Zr8Rh3Ag in P4/mmm; DFT-r2SCAN; magnetic moment per atom: 0.00 Bohr magnetons per atom
Cs2ZrF6 in Fm-3m; DFT-r2SCAN; theoretical Eg (direct): 7.89 eV
LiMn2Sb2 in P-4m2; DFT-r2SCAN; theoretical bandgap: 0.00 eV
Hg2AuS2F in C2; r2SCAN+D4; magnetic moment per atom: 0.00 Bohr magnetons per atom
TlFeO2 in I-4; r2SCAN+U; crystallographic density Dx: 7.32 g cm⁻³
NpOS in P4/nmm; DFT-r2SCAN; maximum magnetic moment on an individual atom: 2.70 μB; magnetic polarization J: 0.71 T; abs((N_↑ − N_↓)/(N_↑ + N_↓)) at EF: 100 %; min(E_non-FM) − EFM: 4 meV per magnetic atom
Li2Co4O5 in I-4m2; DFT-HSE06; theoretical Eg (direct): 3.08 eV
TiFeCo4Ge2 in P4/mmm; DFT-r2SCAN; theoretical bandgap: 0.00 eV
Mg4VO5 in I4/m; r2SCAN+U; magnetic moment per atom: 0.00 Bohr magnetons per atom
fluorite-type strontium chloride in Fm-3m; r2SCAN0; magnetic moment per atom: 0.00 Bohr magnetons per atom
ordered Mg0.5Zn0.5S in I-42d; DFT-HSE06; theoretical Eg (direct): 3.94 eV
Sr3SnSe4 in Fmm2; DFT-HSE06; theoretical bandgap: 1.72 eV
Na3Pt in P63/mcm; DFT-PBE; volume per atom: 30.9 Å3/atom
Ti6BeAs2 in P-62m; DFT-r2SCAN; formation enthalpy: -0.71 eV/atom
La2Pt2AsP in P-3m1; DFT-r2SCAN; volume per atom: 21.9 Å3/atom
Na3AlAs2 in Ibam; DD-r2SCANH with spin-orbit coupling; theoretical bandgap: 2.16 eV